Calculated properties

Calculations on gaseous AlBr2I (name: dibromoiodoaluminium) with binary-encounter-Bethe (BEB) theory on G0W0 levels//ωB97X-D3(BJ) (remark: not checked against measurements) yield a position of the maximum in the electron ionisation cross-section of 57 eV.